First-principles data

Si(001)-2×1 without spectator adsorbates, loss peak (mostly the Si-H stretch of SiH bonded to three Si) in the infrared difference spectrum (after less before, reacting groups only, field normal to the surface, 20 cm-1 line width) of the step H* + Cl* → HCl(g) (at neighbouring atoms of two dimers in one row (Si-H and Ge-Cl)), supercell cross-section 2.4 nm²
functional: r²SCAN+rVV10
remark: the product may have lower forms
ω_harm: 2177 cm^-1